Within CCSD(T)//ωB97X-D3(BJ), the gas-phase electron–BCl2(OSiH3) collision process yielding the BCl(OSiH3)⁺ fragment ion, a neutral Cl atom and 2 free electrons (remark: not checked against measurements) is found to have a thermochemical threshold at 0 K of 11.50 eV.

Within CCSD(T)//ωB97X-D3(BJ), the gas-phase dissociative electron attachment e⁻ + WO2Me → WO2 + CH3⁻ (remark: not checked against measurements; some of this molecule's thresholds have a large triples correction) is found to have a thermochemical threshold at 0 K of 3.22 eV.